Relaxed structures from a DFT study of an ordered monolayer of the carboxylic acid C12H22O2 (R-COOH → RCOO* + ½ H2, R = undec-10-enyl) on bare Ta(110)

They can include metastable forms, forms that only their symmetry keeps from distorting, and reference structures, such as a clean host or a free molecule. Many lattices were held, and may come from another functional. Learned potentials proposed many of the starting structures, and made any amorphous part.

A slab (24 C, 42 H, 4 O and 20 Ta atoms), relaxed in rev-vdW-DF2 with the first 10 atoms held:
90
Lattice="6.6556 5.3786 0 -3.8032 2.6893 0 0 0 42" pbc="T T F"
Ta -1.902 1.345 1
Ta 0.951 1.345 1
Ta 0 4.034 1
Ta 2.852 4.034 1
Ta 1.902 6.723 1
Ta 0 0 3.329
Ta -0.951 2.689 3.329
Ta 1.902 2.689 3.329
Ta 0.951 5.379 3.329
Ta 3.803 5.379 3.329
Ta -1.895 1.358 5.591
Ta 2.862 4.029 5.648
Ta 1.92 6.713 5.619
Ta 0.942 1.367 5.672
Ta -0.01 4.035 5.677
Ta 0.025 0.065 7.948
Ta 3.844 5.407 7.898
Ta -1.034 2.668 7.987
Ta 1.022 5.386 7.95
Ta 1.928 2.764 8.057
O 3.555 3.767 9.279
O 0.256 1.643 9.431
O 2.402 5.7 9.544
O -1.309 3.966 9.619
C -2.554 3.35 9.799
C 2.281 4.31 9.8
H 4.227 7.057 11.114
C -2.708 2.742 11.185
H 5.598 5.099 11.241
H 2.479 2.88 11.313
C 2.237 3.953 11.265
H 0.104 3.782 11.522
H 3.088 4.488 11.738
H -1.952 3.226 11.833
C 6.391 5.541 11.875
H -0.516 1.226 12.025
C 0.966 4.199 12.068
H 0.783 5.281 12.189
H 2.835 6.434 13.048
C 2.653 7.511 13.226
H 1.331 2.445 13.261
C 1.118 3.519 13.431
H 4.337 4.583 13.642
H -3.11 2.497 13.774
H -0.978 3.232 13.887
H 2.02 3.92 13.937
C 5.242 4.979 14.141
H 5.049 6.053 14.324
C -0.07 3.631 14.38
H -0.284 4.693 14.603
H 1.887 5.884 15.273
H 0.437 1.816 15.437
C 1.65 6.947 15.473
C 0.177 2.865 15.68
H 3.379 3.884 15.981
H 2.551 7.366 15.966
H -1.878 2.409 16.175
H 1.072 3.287 16.181
C 4.279 4.329 16.449
C -0.996 2.877 16.657
H 4.025 5.387 16.652
H -1.288 3.921 16.877
H 1.096 5.262 17.547
H -0.34 1.12 17.738
C 0.774 6.299 17.766
C -0.683 2.149 17.964
H 2.557 3.029 18.279
H 1.639 6.788 18.256
H 0.171 2.651 18.46
H 3.971 6.884 18.471
C 3.403 3.572 18.743
C -1.863 2.088 18.932
H 3.039 4.598 18.933
H -2.266 3.105 19.092
H 0.411 4.605 19.873
C -0.042 5.595 20.082
H 5.64 5.868 20.12
C -1.498 1.472 20.291
H 1.768 2.094 20.59
H 0.735 6.188 20.599
H -0.745 2.106 20.796
H 3.196 5.978 20.821
C 2.576 2.727 20.982
C 3.965 6.675 21.181
C 2.432 3.277 22.19
C 3.768 7.307 22.341
H 3.208 3.917 22.621
H -2.151 2.635 22.737
H 1.533 3.115 22.79
H 2.865 7.147 22.934

A slab (24 C, 42 H, 4 O and 20 Ta atoms), relaxed in rev-vdW-DF2 with the first 10 atoms held:
90
Lattice="6.6556 5.3786 0 -3.8032 2.6893 0 0 0 42" pbc="T T F"
Ta -1.902 1.345 1
Ta 0.951 1.345 1
Ta 0 4.034 1
Ta 2.852 4.034 1
Ta 1.902 6.723 1
Ta 0 0 3.329
Ta -0.951 2.689 3.329
Ta 1.902 2.689 3.329
Ta 0.951 5.379 3.329
Ta 3.803 5.379 3.329
Ta 0.941 1.342 5.583
Ta 0.003 4.042 5.603
Ta 2.856 4.026 5.652
Ta 1.902 6.71 5.69
Ta 4.744 6.725 5.668
Ta 0.052 0.055 7.939
Ta -0.984 2.71 7.938
Ta 0.877 5.327 7.943
Ta 1.843 2.669 7.966
Ta 3.806 5.356 7.984
O -1.268 1.068 9.398
O 3.116 6.749 9.523
C -2.297 2.029 9.735
O 4.172 3.746 9.742
O 2.029 3.131 10.048
C 3.089 3.704 10.478
H 0.841 0.767 11.111
C -2.284 2.586 11.145
H -0.415 3.716 11.17
H 2.582 5.392 11.563
C -0.973 3.004 11.806
C 3.052 4.409 11.788
H 3.876 7.218 11.794
H -0.316 2.124 11.931
H 5.051 5.246 11.877
H 2.338 3.871 12.432
C 4.379 4.637 12.506
H 1.088 6.362 12.664
H 1.937 1.857 13.022
C -1.291 3.615 13.178
H 0.608 4.587 13.568
H -1.977 2.934 13.719
H 3.573 6.255 13.683
C 4.117 5.306 13.853
H -0.605 0.868 14.131
C -0.094 3.907 14.083
H 0.465 2.97 14.269
H 3.426 4.671 14.442
C 5.357 5.593 14.694
H 2.102 7.341 14.881
H 2.745 2.774 15.232
C -0.5 4.527 15.423
H -2.205 1.809 15.832
H 1.396 5.49 15.838
H -1.211 3.853 15.937
C 4.991 6.241 16.027
H 0.241 1.809 16.43
C 0.676 4.824 16.354
H 1.226 3.886 16.56
H 4.27 5.589 16.559
C -0.477 1.141 16.944
H 0.069 0.197 17.133
H 3.517 3.713 17.478
C 0.26 5.462 17.681
H -1.441 2.701 18.09
H 2.158 6.418 18.09
H -0.46 4.799 18.199
C -0.892 1.758 18.278
C 1.44 5.753 18.608
H 0.964 2.768 18.746
H 1.989 4.814 18.812
H 5.043 6.463 18.781
C 0.283 2.033 19.214
H 0.877 1.109 19.339
H 4.256 4.623 19.738
C 1.033 6.391 19.945
H 2.988 7.354 20.311
H -0.762 3.449 20.478
H 0.354 5.719 20.5
C -0.146 2.537 20.6
C 2.219 6.736 20.796
H -0.791 1.782 21.086
H 1.712 3.623 21.109
C 1.032 2.841 21.474
C 2.414 6.347 22.059
C 1.321 2.221 22.622
H 1.682 5.727 22.585
H 3.312 6.633 22.612
H 0.675 1.433 23.021
H 2.21 2.475 23.203

A slab (24 C, 42 H, 4 O and 20 Ta atoms), relaxed in rev-vdW-DF2 with the first 10 atoms held:
90
Lattice="6.6556 5.3786 0 -3.8032 2.6893 0 0 0 42" pbc="T T F"
Ta -1.902 1.345 1
Ta 0.951 1.345 1
Ta 0 4.034 1
Ta 2.852 4.034 1
Ta 1.902 6.723 1
Ta 0 0 3.329
Ta -0.951 2.689 3.329
Ta 1.902 2.689 3.329
Ta 0.951 5.379 3.329
Ta 3.803 5.379 3.329
Ta 0.939 1.344 5.639
Ta -0.009 4.047 5.591
Ta 2.829 4.011 5.585
Ta -1.887 1.351 5.677
Ta 1.922 6.728 5.696
Ta 3.707 5.285 7.803
Ta -0.923 2.76 7.934
Ta -3.733 2.728 8.015
Ta 0.858 5.343 8.047
Ta 1.924 2.726 8.071
O -0.891 1.317 9.523
O 3.413 6.56 9.458
C -2.107 1.984 9.779
O 2.171 2.964 10.14
O 0.6 5.905 10.09
C 3.274 3.345 10.689
H -2.888 3.418 11.146
C -2.254 2.518 11.196
H -0.33 3.528 11.396
H 2.646 5.035 11.699
H 3.821 7.14 11.761
C -0.976 2.837 11.97
C 3.172 4.097 11.976
H 5.121 5.037 12.049
H -0.382 1.916 12.107
H 2.47 3.556 12.635
C 4.473 4.421 12.699
H 1.23 6.182 12.906
H 1.891 1.666 13.185
C -1.329 3.429 13.338
H 0.58 4.381 13.717
H 3.643 6.089 13.791
H -2.014 2.736 13.864
C 4.171 5.142 14.012
C -0.136 3.725 14.247
H -0.553 0.698 14.324
H 0.41 2.785 14.455
H 3.456 4.533 14.6
C 5.391 5.436 14.88
H 2.125 7.182 15.092
H 2.731 2.635 15.36
C -0.536 4.379 15.571
H -2.174 1.678 15.982
H 1.375 5.312 15.986
H -1.266 3.731 16.093
C 5.004 6.105 16.197
C 0.641 4.664 16.505
H 0.259 1.653 16.622
H 1.172 3.718 16.723
H 4.265 5.468 16.722
C -0.474 0.996 17.13
H 0.059 0.047 17.33
H 3.505 3.582 17.611
C 0.229 5.322 17.824
H 2.14 6.251 18.241
H -1.425 2.576 18.26
H -0.506 4.677 18.344
C -0.894 1.626 18.457
C 1.408 5.599 18.757
H 0.968 2.617 18.941
H 1.942 4.653 18.967
H 5.026 6.343 18.956
C 0.278 1.883 19.401
H 0.864 0.954 19.521
H 4.239 4.486 19.876
C 1.004 6.247 20.09
H 2.972 7.181 20.462
H 0.312 5.586 20.642
H -0.763 3.294 20.674
C -0.149 2.379 20.79
C 2.19 6.579 20.946
H -0.797 1.623 21.271
H 1.705 3.465 21.313
C 1.03 2.674 21.666
C 2.368 6.195 22.213
H 1.622 5.592 22.738
C 1.322 2.035 22.803
H 3.267 6.47 22.771
H 0.679 1.239 23.189
H 2.212 2.282 23.387

A slab (24 C, 42 H, 4 O and 20 Ta atoms), relaxed in rev-vdW-DF2 with the first 10 atoms held:
90
Lattice="6.6556 5.3786 0 -3.8032 2.6893 0 0 0 42" pbc="T T F"
Ta -1.902 1.345 1
Ta 0.951 1.345 1
Ta 0 4.034 1
Ta 2.852 4.034 1
Ta 1.902 6.723 1
Ta 0 0 3.329
Ta -0.951 2.689 3.329
Ta 1.902 2.689 3.329
Ta 0.951 5.379 3.329
Ta 3.803 5.379 3.329
Ta -1.888 1.35 5.618
Ta 2.85 3.998 5.604
Ta 1.923 6.707 5.592
Ta 0.957 1.367 5.694
Ta -0.017 4.032 5.703
Ta 3.839 5.289 7.84
Ta 2.835 8.015 7.913
Ta -1.083 2.627 8.035
Ta 0.993 5.375 7.974
Ta 1.97 2.738 8.069
O 5.191 6.199 9.368
O 2.87 6.425 9.371
O -1.335 4.08 9.619
O 0.98 4.071 9.648
C 4.102 7.101 9.714
C -0.182 4.838 9.884
C -2.545 2.131 11.176
H -2.89 3.174 11.227
H 2.605 3.454 11.195
H 5.002 4.288 11.275
C -0.341 5.45 11.261
H -0.402 2.504 11.409
H 3.353 6.888 11.683
C -1.228 2.004 11.947
H -0.66 4.627 11.927
C 0.836 6.155 11.916
H -0.951 0.942 12.033
H 1.674 5.443 12.027
H 3.633 4.935 13.149
H -1.85 3.617 13.235
C -1.403 2.61 13.342
C 4.213 4.004 13.291
H 0.629 3.316 13.657
H 3.512 3.285 13.761
H 6.087 4.96 13.82
H -2.153 2.014 13.897
C -0.144 2.733 14.2
C 1.554 6.951 14.269
H 0.291 1.734 14.381
H 2.1 6.003 14.441
H -0.892 4.404 15.346
H 4.392 5.799 15.447
C -0.458 3.405 15.539
C 4.886 4.822 15.612
H -1.253 2.825 16.049
H 1.522 4.159 16.008
H 4.108 4.155 16.035
H 0.156 0.246 16.187
C 0.73 3.551 16.491
C 6.015 4.992 16.627
H 1.177 2.557 16.679
H 2.679 6.696 16.82
H -0.117 5.182 17.635
H -1.561 1.209 17.764
C 0.335 4.19 17.825
C 5.566 5.604 17.954
H -0.46 3.579 18.297
H 2.283 4.98 18.344
H 4.779 4.969 18.406
H 0.825 1.067 18.508
C 1.498 4.346 18.803
C 0.059 0.399 18.948
H 1.968 3.361 18.981
H 3.412 7.493 19.104
H 0.565 5.915 19.968
H -0.922 1.911 20.149
C 1.081 4.952 20.153
C -0.382 0.957 20.31
H 0.344 4.295 20.65
H 3.022 5.87 20.684
H 5.554 5.644 20.785
H 1.535 1.904 20.877
C 2.252 5.183 21.061
C 0.778 1.189 21.23
C 2.431 4.611 22.255
C -2.843 3.275 22.408
H 1.694 3.918 22.672
H -3.57 2.555 22.795
H 3.319 4.813 22.858
H -1.964 3.475 23.025

A slab (24 C, 42 H, 4 O and 20 Ta atoms), relaxed in rev-vdW-DF2 with the first 10 atoms held:
90
Lattice="6.6556 5.3786 0 -3.8032 2.6893 0 0 0 42" pbc="T T F"
Ta -1.902 1.345 1
Ta 0.951 1.345 1
Ta 0 4.034 1
Ta 2.852 4.034 1
Ta 1.902 6.723 1
Ta 0 0 3.329
Ta -0.951 2.689 3.329
Ta 1.902 2.689 3.329
Ta 0.951 5.379 3.329
Ta 3.803 5.379 3.329
Ta 0.007 4.035 5.634
Ta 2.863 4.014 5.598
Ta 1.919 6.738 5.623
Ta 0.93 1.333 5.672
Ta -1.906 1.36 5.675
Ta 1.935 2.704 7.936
Ta 0.958 5.389 7.908
Ta 3.795 5.395 7.899
Ta -0.905 2.785 7.998
Ta 6.582 5.377 8.051
O 0.615 3.754 9.325
O 3.315 3.043 9.513
O -0.574 1.35 9.643
O 3.735 6.705 9.565
C -0.668 4.345 9.766
C 4.927 5.96 9.814
H 1.706 6.956 10.971
C 4.884 5.167 11.106
C -0.976 4.039 11.209
H 3.85 4.811 11.248
H -1.058 2.947 11.297
H 1.823 1.762 11.417
H 1.056 4.643 11.709
H -0.273 0.97 12.086
C 0.07 4.577 12.21
C 5.397 5.917 12.336
H 3.608 2.916 12.51
H -1.925 1.385 12.591
H 0.582 2.698 13.136
H 2.269 6.755 13.2
C 0.216 3.692 13.452
C 5.563 4.989 13.538
H -0.778 3.512 13.908
H 4.571 4.668 13.913
H 2.123 4.538 14.024
H 0.679 0.595 14.259
C 1.166 4.257 14.51
C -0.28 0.228 14.673
H 0.748 5.197 14.918
H -0.8 1.121 15.072
H 1.909 2.365 15.244
H 3.344 6.411 15.383
C 1.457 3.286 15.657
C 2.869 7.317 15.806
H 0.503 2.97 16.122
H 3.326 4.19 16.27
H 1.919 6.974 16.261
H -1.937 2.864 16.429
C 2.378 3.857 16.737
C -2.883 2.518 16.891
H 1.919 4.766 17.168
H 0.448 0.732 17.323
H -0.657 4.645 17.434
H 4.543 5.994 17.575
C 2.685 2.867 17.861
C 4.088 6.906 18.009
H 1.733 2.535 18.321
H 4.571 3.712 18.527
H 3.142 6.575 18.48
H -0.673 2.37 18.641
C 3.59 3.431 18.957
C -1.648 2.094 19.088
H 3.149 4.364 19.353
H -2.082 3.031 19.482
H 0.44 4.197 19.756
H 5.667 5.554 19.892
C -0.01 5.139 20.118
C -1.431 1.122 20.253
H -1.015 4.866 20.502
H 4.225 6.233 20.653
C 0.807 5.686 21.253
C -0.594 1.681 21.368
H 4.412 4.038 21.534
H -0.775 2.732 21.628
H 1.923 3.944 21.723
H -3.293 2.626 21.856
C 1.709 4.991 21.952
C 0.312 0.992 22.067
H 2.247 5.434 22.794
H 0.868 1.445 22.891

A slab (24 C, 42 H, 4 O and 20 Ta atoms), relaxed in rev-vdW-DF2 with the first 10 atoms held:
90
Lattice="6.6556 5.3786 0 -3.8032 2.6893 0 0 0 42" pbc="T T F"
Ta -1.902 1.345 1
Ta 0.951 1.345 1
Ta 0 4.034 1
Ta 2.852 4.034 1
Ta 1.902 6.723 1
Ta 0 0 3.329
Ta -0.951 2.689 3.329
Ta 1.902 2.689 3.329
Ta 0.951 5.379 3.329
Ta 3.803 5.379 3.329
Ta -1.895 1.34 5.587
Ta 0.98 1.363 5.605
Ta 1.883 6.717 5.613
Ta 2.825 4.022 5.698
Ta -0.004 4.054 5.714
Ta -3.737 2.69 7.834
Ta 3.794 5.45 7.907
Ta -0.955 2.625 7.973
Ta 0.947 5.545 8.036
Ta 1.895 2.592 8.082
O 5.335 6.046 9.318
O 2.417 6.568 9.422
O 0.429 3.06 9.568
C 5.025 4.672 9.71
O -0.438 5.206 9.661
C -0.701 3.848 9.883
C 4.601 4.653 11.158
H 3.727 5.33 11.213
H -1.672 2.595 11.338
C -1.201 3.591 11.286
H 4.233 3.65 11.415
H 1.812 1.645 11.478
H -0.414 0.582 11.724
H 0.764 4.322 11.895
C 5.682 5.105 12.146
C -0.06 3.719 12.323
H 2.612 6.979 12.284
H 0.374 2.722 12.513
H 4.482 6.421 13.368
H 2.873 2.651 13.452
C 5.09 5.505 13.501
C -0.491 4.342 13.648
H 4.389 4.722 13.851
H -1.299 3.736 14.102
H 0.259 1.072 14.167
H 1.474 5.077 14.185
C -0.503 0.377 14.57
C 0.66 4.481 14.646
H 1.092 3.482 14.848
H 2.882 7.498 14.78
H -1.54 1.922 15.675
H 3.602 3.432 15.763
C -1.049 0.951 15.879
C 0.239 5.126 15.966
H 4.815 5.664 16.278
H -0.571 4.523 16.423
H 0.838 1.79 16.514
H 2.185 5.894 16.529
C 0.04 1.146 16.934
C 1.38 5.274 16.973
H -3.285 2.859 17.146
H 1.83 4.281 17.165
H -0.935 2.734 18.038
H 4.269 4.186 18.109
C -0.454 1.759 18.245
C 0.934 5.89 18.3
H -1.242 1.115 18.683
H 0.14 5.257 18.745
H 1.445 2.617 18.823
H 2.847 6.721 18.883
C 0.672 1.956 19.262
C 2.069 6.057 19.309
H 1.172 0.987 19.448
H 2.56 5.081 19.477
H -0.332 3.492 20.413
H 4.882 4.893 20.483
C 0.21 2.545 20.604
C 1.602 6.621 20.659
H -0.512 1.862 21.089
H 0.856 5.942 21.112
H 2.115 3.52 21.161
H 3.532 7.511 21.276
C 1.361 2.809 21.528
C 2.733 6.839 21.618
C 1.544 2.239 22.722
C 2.833 6.276 22.826
H 0.822 1.523 23.129
H 2.058 5.602 23.204
H 2.419 2.466 23.336
H 3.688 6.464 23.479

A slab (12 C, 21 H, 2 O and 12 Ta atoms), relaxed in rev-vdW-DF2 with the first 6 atoms held:
47
Lattice="4.754 2.6893 0 -3.8032 2.6893 0 0 0 42" pbc="T T F"
Ta -1.902 1.345 1
Ta 0.951 1.345 1
Ta 0 4.034 1
Ta 0 0 3.329
Ta -0.951 2.689 3.329
Ta 1.902 2.689 3.329
Ta 2.86 4.013 5.611
Ta 0.963 1.335 5.672
Ta 0.006 4.026 5.666
Ta -0.979 2.614 7.894
Ta 1.936 2.709 7.955
Ta 0.887 5.324 8.006
O 0.523 3.616 9.383
O 2.052 1.2 9.454
C 3.286 1.863 9.757
H -0.176 1.329 11.021
C 3.307 2.274 11.207
H 2.365 2.831 11.364
H -3.124 2.569 11.567
C -0.271 0.438 11.673
H -0.568 4.041 11.82
C -0.471 0.873 13.128
H 0.799 2.627 13.074
H -1.423 1.436 13.204
H 1.613 1.165 13.642
C 0.659 1.725 13.702
H 4.148 2.664 13.762
C 0.406 2.149 15.149
H 1.676 3.904 15.127
H -0.549 2.709 15.204
H 2.48 2.437 15.695
C 1.526 2.999 15.748
H 0.258 1.245 15.774
H -2.218 2.48 17.206
C 1.263 3.413 17.196
H 0.316 3.987 17.25
H -1.407 0.998 17.723
H 1.099 2.51 17.816
C 2.394 4.245 17.801
C -2.605 1.927 19.272
H 1.19 5.167 19.341
H -1.346 3.743 19.369
C -1.507 2.767 19.849
H 2.031 3.694 19.869
C -0.721 2.408 20.868
H 0.073 3.059 21.24
H -0.847 1.446 21.374

A slab (12 C, 21 H, 2 O and 12 Ta atoms), relaxed in rev-vdW-DF2 with the first 6 atoms held:
47
Lattice="4.754 2.6893 0 -3.8032 2.6893 0 0 0 42" pbc="T T F"
Ta -1.902 1.345 1
Ta 0.951 1.345 1
Ta 0 4.034 1
Ta 0 0 3.329
Ta -0.951 2.689 3.329
Ta 1.902 2.689 3.329
Ta 2.867 4.015 5.619
Ta 0.968 1.34 5.668
Ta 0.002 4.02 5.661
Ta -0.975 2.631 7.935
Ta 1.956 2.698 7.963
Ta 0.902 5.33 7.955
O 0.521 3.556 9.301
O 2.121 1.301 9.578
C -0.419 4.593 9.734
H -1.95 1.614 10.885
H -3.729 2.704 11.028
C 3.771 2.388 11.108
C 2.977 3.555 11.681
H -0.05 4.214 11.802
H 1.985 3.213 12.025
H -0.027 1.871 12.399
C -0.985 1.507 12.822
H -1.972 3.436 12.843
H -0.707 0.728 13.557
C -1.657 2.658 13.563
H -2.581 2.302 14.058
H 0.201 3.62 14.085
C -0.711 3.26 14.603
H 2.144 2.515 14.792
H -0.367 2.455 15.28
C 2.52 1.707 15.447
H 4.395 2.71 15.847
H 1.646 1.337 16.017
C 3.557 2.266 16.421
H 2.558 4.144 16.866
H 0.193 4.114 16.991
C 3.012 3.295 17.409
H 0.081 1.727 17.825
H 2.198 2.827 17.996
C -0.67 1.13 18.375
H -0.118 0.266 18.794
H -0.027 3.664 19.33
C -1.238 1.935 19.504
C -0.835 3.157 19.865
H -2.047 1.452 20.071
H -1.287 3.69 20.704

A slab (12 C, 21 H, 2 O and 12 Ta atoms), relaxed in rev-vdW-DF2 with the first 6 atoms held:
47
Lattice="4.754 2.6893 0 -3.8032 2.6893 0 0 0 42" pbc="T T F"
Ta -1.902 1.345 1
Ta 0.951 1.345 1
Ta 0 4.034 1
Ta 0 0 3.329
Ta -0.951 2.689 3.329
Ta 1.902 2.689 3.329
Ta 0.976 1.346 5.611
Ta -1.885 1.336 5.673
Ta 0.012 4.034 5.666
Ta 0.069 0.052 7.896
Ta 1.902 2.653 7.954
Ta -0.914 2.768 8.003
O 0.571 3.672 9.388
O 3.364 3.037 9.455
C -0.658 4.344 9.757
H -2.23 2.384 10.989
C -1.057 4.193 11.202
H 1.896 2.196 11.337
H -0.606 2.105 11.632
C -1.466 2.801 11.675
H -0.228 4.587 11.827
H 1.543 3.746 12.987
H 0.912 0.877 13.101
C -2.03 2.868 13.098
H 3.137 3.52 13.714
C 2.275 4.215 13.673
H -1.278 3.322 13.773
H 0.543 2.483 14.958
H 0.783 5.028 15.007
C 1.653 4.344 15.063
H -2.379 2.143 15.747
C 1.209 3.012 15.668
H 2.094 2.358 15.792
H -0.462 3.704 16.856
H -0.253 1.123 17.039
C 0.494 3.168 17.01
C 0.228 1.843 17.727
H 1.093 3.821 17.675
H 1.196 1.397 18.017
H -1.689 2.243 18.671
C -0.65 2.021 18.976
H -0.291 2.915 19.521
C -0.644 0.853 19.914
H 2.024 3.161 19.974
H 0.341 0.549 20.296
C 3.023 2.884 20.327
H 3.083 2.062 21.043

A slab (24 C, 42 H, 4 O and 28 Ta atoms), relaxed in rev-vdW-DF2 with the first 14 atoms held:
98
Lattice="-9.5081 2.6893 0 -0.9508 -5.3786 0 0 0 42" pbc="T T F"
Ta -2.852 -4.034 1
Ta -9.508 -1.345 1
Ta -6.656 -1.345 1
Ta -3.803 -1.345 1
Ta -0.951 -1.345 1
Ta -7.606 1.345 1
Ta -4.754 1.345 1
Ta -7.606 -2.689 3.329
Ta -4.754 -2.689 3.329
Ta -1.902 -2.689 3.329
Ta -8.557 0 3.329
Ta -5.705 0 3.329
Ta -2.852 0 3.329
Ta 0 0 3.329
Ta -9.52 -1.355 5.605
Ta -3.791 -1.37 5.615
Ta -6.646 -1.32 5.596
Ta -2.853 -4.049 5.683
Ta -0.948 -1.345 5.691
Ta -4.747 1.332 5.692
Ta -7.614 1.354 5.668
Ta -7.512 -2.606 7.907
Ta -8.656 -0.065 7.899
Ta -2.926 -0.091 7.948
Ta -1.966 -2.786 7.995
Ta -10.32 -2.679 8.024
Ta -4.685 -2.627 7.956
Ta -5.849 -0.058 7.977
O -2.369 -4.557 9.354
O -4.594 -4.068 9.484
O -6.552 1.283 9.462
O -8.892 1.228 9.567
C -3.317 -3.505 9.761
C -7.734 2.003 9.768
H -7.098 -1.346 10.57
H -1.813 -1.476 10.855
C -8.642 -2.744 11.143
C -3.226 -3.077 11.205
H -9.509 -2.064 11.215
H -4.126 -2.454 11.367
C -7.351 -1.986 11.441
H -6.516 -2.706 11.533
H -1.089 -2.912 11.588
C -1.992 -2.274 11.605
H -3.343 -3.976 11.846
H -7.851 1.834 11.891
H -5.867 0.254 12.081
H -8.274 -0.388 12.549
H -0.689 -0.1 12.627
C -7.443 -1.108 12.683
C -2.161 -1.632 12.986
H -3.047 -0.967 12.958
C -6.153 -0.339 12.972
H -5.329 -1.061 13.135
C -0.942 -0.823 13.425
H -9.575 1.193 13.51
H -7.713 -1.72 13.565
H -5.647 -3.415 13.663
H -2.387 -2.412 13.739
H -7.1 1.292 14.03
C -6.273 0.573 14.193
H -10.078 -1.272 14.296
C -4.997 1.343 14.53
H -2.936 -4.755 14.648
C -1.124 -0.066 14.741
H -4.171 0.623 14.687
C -0.829 -4.647 15.127
H -6.573 -0.031 15.071
H -9.478 -2.651 15.22
H -4.539 -1.731 15.284
H -6.932 -2.442 15.608
H -1.383 -0.774 15.552
C -6.1 -3.154 15.77
H -8.971 0.326 15.911
C -4.839 -2.372 16.136
H -4.001 -3.075 16.3
H -1.806 -3.129 16.331
C -0.961 -3.838 16.417
H -6.402 -3.782 16.63
C -9.193 -0.371 16.743
H -8.336 -1.07 16.789
H -3.495 0 16.852
H -5.91 -0.857 17.245
H -1.211 -4.512 17.259
C -5.02 -1.504 17.39
H -7.841 2.014 17.517
C -3.838 -0.631 17.683
H -0.654 -1.63 18.035
C -9.263 0.413 18.061
H -5.243 -2.145 18.262
C -8.04 1.251 18.282
C -3.19 -0.562 18.85
H -9.4 -0.287 18.905
H -2.342 0.112 18.995
C -7.178 1.115 19.293
H -6.289 1.745 19.379
H -3.489 -1.173 19.707
H -7.328 0.362 20.073

A slab (24 C, 42 H, 4 O and 28 Ta atoms), relaxed in rev-vdW-DF2 with the first 14 atoms held:
98
Lattice="8.5572 8.0679 0 -3.8032 2.6893 0 0 0 42" pbc="T T F"
Ta -1.902 1.345 1
Ta 0.951 1.345 1
Ta 0 4.034 1
Ta 2.852 4.034 1
Ta 1.902 6.723 1
Ta 4.754 6.723 1
Ta 3.803 9.412 1
Ta 0 0 3.329
Ta -0.951 2.689 3.329
Ta 1.902 2.689 3.329
Ta 0.951 5.379 3.329
Ta 3.803 5.379 3.329
Ta 2.852 8.068 3.329
Ta 5.705 8.068 3.329
Ta -1.899 1.352 5.605
Ta 0.951 1.353 5.607
Ta 1.901 6.726 5.629
Ta -0.001 4.043 5.669
Ta 2.85 4.044 5.691
Ta 4.764 6.719 5.689
Ta 3.797 9.414 5.654
Ta 0.037 0.047 7.841
Ta 0.969 5.432 7.929
Ta 5.759 8.162 7.923
Ta -0.959 2.692 7.966
Ta 1.835 2.664 7.959
Ta 3.889 5.421 8.004
Ta 2.851 8.038 7.958
O -0.585 4.467 9.338
O 4.276 7.11 9.399
O 1.648 4.095 9.522
O 6.559 6.855 9.459
C 0.389 3.477 9.731
C 5.337 6.183 9.748
H -1.599 1.907 10.575
H 4.002 4.033 10.764
C 0.204 2.983 11.145
C 5.323 5.697 11.175
H 0.954 2.187 11.285
H 2.47 7.834 11.304
C -1.193 2.442 11.461
H -1.885 3.281 11.649
C 4.151 4.799 11.552
H 3.213 5.386 11.579
H 0.474 3.8 11.843
H 5.372 6.578 11.844
H 5.377 8.775 12.231
H -0.63 0.576 12.363
H 2.791 2.677 12.517
C -1.199 1.481 12.648
H 1.432 6.096 12.796
C 0.568 6.782 12.892
C 5.958 9.138 13.104
C 3.14 3.316 13.349
H -0.655 1.933 13.502
H 2.318 4.032 13.54
H 5.416 10.026 13.48
H 4.654 4.831 13.666
H 6.532 7.181 13.814
H 4.022 7.215 13.854
H -2.184 3.912 14.183
C 5.989 8.067 14.194
H 0.311 4.367 14.374
C -0.453 5.139 14.59
C 4.611 7.634 14.696
C -1.748 4.463 15.039
H 4.048 8.521 15.042
H 6.584 8.442 15.051
H 1.314 2.555 15.296
H 2.851 5.535 15.434
H -0.043 5.75 15.416
H 5.322 5.762 15.512
H -3.486 2.525 15.837
C 4.689 6.611 15.83
H -0.943 2.664 15.928
C -1.598 3.506 16.221
C 3.326 6.08 16.274
H 2.654 6.925 16.506
C -2.944 2.961 16.7
H 5.206 7.066 16.697
H 0.235 1.11 17.061
H 1.673 3.871 17.052
H -1.087 4.022 17.057
H 4.157 4.372 17.321
H 3.788 8.982 17.378
C 3.406 5.165 17.507
H 6.357 9.143 17.456
C 2.089 4.527 17.831
C 5.715 9.973 17.81
C 4.37 9.433 18.195
H 3.768 5.747 18.374
H -2.339 2.333 18.697
C 1.39 4.715 18.953
H 0.424 4.233 19.118
C 3.829 9.483 19.414
H 6.634 6.397 19.615
H 1.761 5.365 19.752
H 4.365 9.928 20.258
